Simulation summary

Within r2SCAN meta-GGA, Ni9AlSi2 (nickel aluminum silicide) (P4/mmm, no. 123) is found to have a formation energy of -0.43 eV/atom.
KRaUO4 (potassium radium uranium oxide) (I4mm, no. 107) was studied in r2SCAN+U, where its formation energy equals -3.10 eV/atom.
Within r2SCAN meta-GGA, Cu8ZnAl2 (P-1) is found to have a formation energy of -0.15 eV/atom.
intermetallic ScMnGa (Imma, no. 74) was studied in r2SCAN meta-GGA, where its formation energy equals -0.46 eV/atom.
LaCoPdAs2 (P4/nmm) was studied in r2SCAN meta-GGA, where its formation energy equals -0.93 eV/atom.
CaCu2GaF8 (C2/m) was studied in r2SCAN meta-GGA, where its formation energy equals -2.64 eV/atom.
AuInI4 (gold indium iodide) (I-4, no. 82) was studied in r2SCAN+rVV10, where its formation energy equals -0.36 eV/atom.
Nb2NiAl3 (P63/mmc) was studied in r2SCAN meta-GGA, where its formation energy equals -0.58 eV/atom.
Pd9AuZn2 (P4/mmm) was studied in r2SCAN meta-GGA, where its formation energy equals -0.24 eV/atom.
Within r2SCAN+rVV10, C26H24CuN6O6 (P-1, no. 2) is found to have a formation energy of -0.21 eV/atom.
In3AlF6 (indium aluminum fluoride) (Fm-3m, no. 225) was studied in r2SCAN meta-GGA, where its formation energy equals -2.56 eV/atom.
Within r2SCAN meta-GGA, Na3AsOS3 (Cmc21) is found to have a formation energy of -1.18 eV/atom.